First-principles data

the Ni2Si (102) surface (Pnma) (outer planes as cut: Ni2/Ni2/Ni/Ni at depths of 0.0/0.3/0.8/1.2 Å, axes: 5.0 × 3.7 × 7.0 Å) was studied in optB88-vdW//rev-vdW-DF2 (remark: not checked against measurements), where its surface energy (at mid-range chemical potentials) equals 2.4 J/m².

the chlorine atom adsorbed on the (100) surface of iridium (1.7 × 10¹⁴ Cl atoms/cm², lowest-energy position) was studied in rev-vdW-DF2 (remark: this method missed its lab check on pure metals; the real surface reconstructs, unlike this one), where its adsorption energy (Cl taken from gaseous HCl minus ½ H2, negative if exothermic) equals -1.26 eV.

Within ωB97X-V, the post-reaction complex for the gas-phase ligand metathesis MoF5 + Al(CH3)3 → Mo(CH3)F4 + Al(CH3)2F (doublet state) is found to have a r(Mo–F) of the scissile bond of 2.24 Å, a MBO of the Mo–F bond that breaks in the reaction of 0.28, a r(Al–C) of the scissile bond of 4.67 Å, a MBO of the Al–C bond that breaks in the reaction of 0.00, a Mo–C separation for the bond created by the reaction of 2.06 Å and a molybdenum-carbon bond order from Mayer analysis for the bond that the reaction forms of 1.19.

Al on Si's site next to a vacancy of O in alpha-quartz SiO2 (P3221) (in its lowest form at each charge) was studied in HSE06 (remark: not checked against measurements), where its relaxation volume for q = +1, EF at the VBM equals 6.2 Å^3, its relaxation volume for q = +1, EF at the CBM equals 23.0 Å^3, its dΔE_f/dε for (001) in-plane biaxial strain (positive in tension), q = +1, εF = 0 at the VBM equals -26 meV/%, its dE_f/dε for uniaxial stress ∥ [100] (ε > 0 in tension, q = +1, EF = E_VBM, min. over orientations) equals -22 meV/% and its max ∂E_form/∂ε for [100] uniaxial stress, tension positive, maximum taken over orientations, charge state q = +1, εF = VBM equals -6 meV/%.

Within r2SCAN-D4//ωB97X-D3(BJ), the reactant complex of the gas-phase ligand exchange MoF5 + SiH2Cl2 → MoClF4 + SiH2ClF (doublet) (remark: not checked against measurements) is found to have a relative enthalpy ΔH at 298 K (isolated reactants taken as zero) of -32.0 kJ/mol.

Within r2SCAN, a Ga atom (bonded to 5 O at 1.91 to 2.07 Å) in amorphous ternary oxide containing indium and gallium in a mole ratio of 1 to 5 (pristine, quenched model 1) (remark: such values missed their lab check; a learned potential made the glass) is found to have a C_Q (e²qQ/h) of ⁷¹Ga of 15.5 MHz and a ηQ of 0.25.

Within PBEsol + non-self-consistent spin-orbit coupling on rescaled r2SCAN geometries, an unsupported (100) film with a thickness of 1.23 nm, made of Ag (Fm-3m) ([011] transport, 6 ML slab, 300 K) (remark: not checked against measurements) is found to have a Sharvin conductance per width GSh/W at a Fermi-level offset of -0.2 eV of 13.5 G₀/nm, a Sharvin conductance per width GSh/W at a Fermi-level offset of -0.1 eV of 13.6 G₀/nm, a Sharvin conductance per width GSh/W at a Fermi-level offset of +0.1 eV of 14.2 G₀/nm and a Sharvin conductance per width GSh/W at a Fermi-level offset of +0.2 eV of 14.5 G₀/nm.

polar o-HfO2 with 6.25% of the cations replaced by Al and 1.56% of the O sites left vacant as compensation (film constrained in plane to the (111) net of the polar phase, biaxially strained by 0%, own lowest-energy orientation, alloy modeled by one Hf30Al2O63 SQS) was studied in r2SCAN+rVV10, where its effective coordination number of Al equals 5.0, its mean bond length of aluminum atoms equals 1.901 Å, its effective coordination number of Hf equals 6.6, its mean bond length of hafnium atoms equals 2.122 Å, its effective coordination number of O equals 3.3 and its mean bond length of oxygen atoms equals 2.106 Å.

Within rev-vdW-DF2, P in place of one Rh atom 4.3 Å below the Rh(111) surface is found to have a z(P) − z(top atoms of clean surface) of -4.37 Å, an off-site displacement of P of 0.09 Å, a nearest-neighbor P–Rh distance of 2.60 Å, a net charge on phosphorus (Bader partitioning) of -0.01 e and a maximum relaxation distance of any host atom of 0.03 Å.

penetration of atomic phosphorus into the aluminum-terminated (110) surface of Al3Ta (1.4 P atoms/nm², from its most stable site on the surface to that 2.15 to 5 Å deep) was studied in RPBE + harmonic transition-state theory on rescaled rev-vdW-DF2 geometries and vibrations (remark: not checked against measurements; the saddle leads to a state with a displaced host atom), where its decimal logarithm of the rate constant k in reciprocal seconds at 200 °C equals -37.1, its decimal logarithm of the rate constant k in reciprocal seconds at 300 °C equals -28.4 and its decimal logarithm of the rate constant k in reciprocal seconds at 400 °C equals -22.3.

The reaction SiCl2* → SiCl* + Cl* (decomposition of an adsorbed fragment; the group's Cl moves to a surface Si atom that is bonded to its site) bridging neighbouring atoms of two dimers in one row (Si and Si) on otherwise clean Si(001)-2×1 (2.36 nm² cell) was studied in r2SCAN+rVV10 (remark: a state with two lone dangling bonds may have a lower, spin-polarized form), where its zero-point vibrational energy (ZPVE) correction to the reaction energy equals 0.00 eV.

A Zn atom (neighbours O at 1.91, 1.97, 2.07 and 2.11 Å; nearest metal Ga at 2.85 Å; 5.99 Å from the defect) at an O vacancy (charge +1; the missing O was bonded to 2 Ga and 1 Zn; nearest metals Ga at 1.1 Å, Zn at 2.1 Å, Ga at 2.8 Å, Ga at 3.0 Å and Ga at 3.2 Å) in glassy InGaZnO4 was studied in r2SCAN (remark: not checked against measurements; a learned potential made the glass; the isotropic part lacks core polarization; this form is never the stable one in HSE06), where its Fermi contact term a_iso for ⁶⁷Zn equals -11.6 MHz, its smallest-magnitude principal value of the ⁶⁷Zn hyperfine tensor equals -6.4 MHz, its ⁶⁷Zn hyperfine principal value (intermediate in magnitude) equals -13.6 MHz and its principal value of A(⁶⁷Zn) with the largest magnitude equals -14.9 MHz.